First-principles data

tetragonal In5N3As2 in I4/mmm, at 12 GPa by LAK -> density of states within about 0.2 eV of the Fermi level 0.172 states/eV per atom
C10H24Cu2N4O8 in P-1 by rVV10 (remark: not the ground state; doubtful: two programs disagree under rVV10) -> mean electron effective mass 5.08 m_e